YCo12B6 (R-3m): theory against experiment

Debye temperature: expt.: 580 K (calorimetric, specific heat) | calculated: r2SCAN meta-GGA 604 K